| Compound | System | Method | Remark | Result |
|---|---|---|---|---|
| free-standing (101) slab of polar orthorhombic (Pca21) ZrO2 with 8 cation layers | polar axis: c, adsorbed NH3: 1 per face, cell area: 37 Å² | LDA on r²SCAN+rVV10 geometries | not checked against measurements | parent bulk phase energy with the monoclinic (P21/c) bulk set to zero 40.1 meV per cation |
| two-atom system of uncharged Ni and Sn in free space | vs. E_cm, classical scattering on the repulsive part of V(r), lowest state found | scalar-relativistic ωB97M-V | not checked against measurements | transport cross-section σ_tr at E = 100 eV 4.34 Å²; transport cross-section σ_tr at E = 300 eV 2.77 Å²; transport cross-section σ_tr at E = 1000 eV 1.49 Å²; transport cross-section σ_tr at E = 3000 eV 0.799 Å² |